DFT results

TiW4C5 (R-3m), no spin by DFT-r2SCAN => formation energy -0.33 eV/atom
BaLaMgTaO6 (P21/m) by DFT-r2SCAN => net magnetization 0.00 Bohr magnetons per atom
W₂Te₃Se (R3m, #160) by r2SCAN+rVV10 => atomic volume 24.7 Å³ per atom
LuCu₅S₄ (Pmn2₁, #31) by DFT-r2SCAN => formation energy -0.71 eV/atom
NaLiHg₂Cl₆ (Pmc2₁, #26) by r2SCAN+rVV10 => calculated density 4.45 g/cm3, energy above the lowest-energy combination of other phases 40 meV per atom, cohesion energy 2.53 eV/atom
SmCrTeO₆ (P3̄1c, #163) by r2SCAN+U => formation energy -2.39 eV/atom
KNiSnO₄ (P2, #3) by DFT-r2SCAN => calculated density 4.57 g/cm3, energy above the lowest-energy combination of other phases 22 meV per atom, cohesion energy 4.46 eV/atom
LiCaFeF₆ (P1, #1) by DFT-r2SCAN => calculated density 3.11 g/cm3, energy above the lowest-energy combination of other phases 72 meV per atom, cohesion energy 4.73 eV/atom
KF₂ (I4/mcm, #140) by PBE0 => calculated E_gap 5.16 eV
Rb₂MgSiS₄ (C2, #5) by DFT-HSE06 => calculated direct gap Eg^dir 4.34 eV
CsFeOSe (Ima2, #46) by DFT-r2SCAN => calculated direct gap Eg^dir 1.65 eV
TmNiSi (Pnma, #62) by DFT-PBE => formation energy -0.85 eV/atom